Computed values

[HISS] CaLa2Ir (#160): DOS within ~0.4 eV of EF = 0.753 states/eV per atom
[HSE12] SrPdIn4 (#11), Au at the Pd position (AuPd), 1 in 4: DOS within ~0.4 eV of EF = 0.294 states/eV per atom